Calculated properties

PBEsol+DMFT at 600 K with a fixed double counting, paramagnetic run on Al₈Fe₄La [P1], double counting: fixed, kelvin: 600 finished: lasting local moment by DMFT = 1.90 μB, instantaneous local moment by DMFT = 2.38 μB
r2SCAN+DMFT at 600 K with a fixed double counting, paramagnetic run on Ni₁₀MnV₄ [Immm], double counting: fixed, bands: r2scan, kelvin: 600 finished: lasting local moment by DMFT = 2.20 μB, instantaneous local moment by DMFT = 2.85 μB
r2SCAN+DMFT at 600 K, paramagnetic run on Cr₄BaO₆ [P4/mmm], double counting: following, bands: r2scan, kelvin: 600 finished: lasting local moment by DMFT = 2.94 μB, instantaneous local moment by DMFT = 3.16 μB